Compound & Case & Method & Remark & Reaction energy relative to isolated adsorbed species, without coadsorbate interactions [eV] \\
\hline
elementary step MoBr$_2$* → MoBr* + Br* on B-covered Mo(110) with 23.2 preadsorbed B atoms per nm² & 1.12 nm² cell & r2SCAN+rVV10//rev-vdW-DF2 & this method puts whole depositions too far uphill & -0.44 \\